Calculated properties

When the fcc Pt(111)/tetragonal Co₂B(101) interface is calculated with r2SCAN+rVV10, the interfacial work of separation is 4.60 J/m2, the smallest cross-interface atomic separation is 2.09 Å and the contact potential difference is 1.30 eV.
We ran r2SCAN+rVV10 on the cubic Ge(111)/trigonal MgAl₂C₂(0001) interface and found that its interfacial work of separation is 1.52 J/m2, its smallest cross-interface atomic separation is 2.04 Å and its interfacial dipole energy is 1.80 eV.
When the rhombohedral LaAlO₃(11-20)/orthorhombic ScAlO₃(001) interface is calculated with r2SCAN+rVV10, the interfacial work of separation is 3.67 J/m2, the smallest cross-interface atomic separation is 1.85 Å and the interfacial dipole energy is -0.283 eV.
We ran r2SCAN+rVV10 on the bcc Mo(100)/hexagonal WN(10-10) interface and found that its interfacial work of separation is 3.81 J/m2, its smallest cross-interface atomic separation is 2.04 Å and its contact potential difference is -1.23 eV.
When the fcc Cu(111)/hexagonal Pt₂Si₃(0001) interface is calculated with r2SCAN+rVV10, the interfacial work of separation is 2.71 J/m2, the smallest cross-interface atomic separation is 2.23 Å and the contact potential difference is 0.517 eV.
When the hexagonal C(0001)/cubic MgS(100) interface is calculated with r2SCAN+rVV10 (remark: this method failed a lab check: work of separation), the interfacial work of separation is 0.325 J/m2.
We ran r2SCAN+rVV10 on the cubic RbCl(100)/orthorhombic Ag₃PS₄(100) interface and found that its interfacial work of separation is 0.328 J/m2, its smallest cross-interface atomic separation is 2.54 Å and its interfacial dipole energy is -1.08 eV.
When the cubic Dy₂O₃(110)/cubic Cu₃NbS₄(110) interface is calculated with r2SCAN+rVV10, the interfacial work of separation is 1.30 J/m2, the smallest cross-interface atomic separation is 1.84 Å and the interfacial dipole energy is -2.76 eV.
When the orthorhombic perovskite NaMgF₃(001)/orthorhombic CaTiO₃(001) interface, lattice match 2 is calculated with r2SCAN+rVV10, the interfacial work of separation is 2.02 J/m2, the smallest cross-interface atomic separation is 2.01 Å and the interfacial dipole energy is -0.0730 eV.
We ran r2SCAN+rVV10 on the cubic MgS(100)/hexagonal MoTe₂(0001) interface and found that its interfacial work of separation is 0.302 J/m2, its smallest cross-interface atomic separation is 3.54 Å and its interfacial dipole energy is 0.0465 eV.
When the monoclinic HfO₂(11-1)/monoclinic ScTaO₄(11-1) interface is calculated with r2SCAN+rVV10, the interfacial work of separation is 2.23 J/m2, the smallest cross-interface atomic separation is 1.99 Å and the interfacial dipole energy is -0.0382 eV.
When the perovskite Ti₃AlC(100)/orthorhombic AlTaO₄(010) interface is calculated with r2SCAN+rVV10 (remark: this method failed a lab check: work of separation), the interfacial work of separation is 1.61 J/m2.
When the fluorite CaF₂(111)/PbFCl-type BaHBr(001) interface is calculated with r2SCAN+rVV10, the interfacial work of separation is 0.194 J/m2, the smallest cross-interface atomic separation is 2.90 Å and the interfacial dipole energy is -0.611 eV.
When the C15 NdMg₂(111)/hexagonal GaN(10-10) interface is calculated with r2SCAN+rVV10 (remark: this method failed a lab check: work of separation), the interfacial work of separation is 2.77 J/m2.
When the cubic TiN(100)/α-B₆O(10-11) interface is calculated with r2SCAN+rVV10 (remark: this method failed a lab check: work of separation), the interfacial work of separation is 2.24 J/m2.
We ran r2SCAN+rVV10 on the fcc Pt(111)/tetragonal Mn₂Au(001) interface, lattice match 2 and found that its interfacial work of separation is 4.37 J/m2, its smallest cross-interface atomic separation is 2.42 Å and its contact potential difference is 1.92 eV.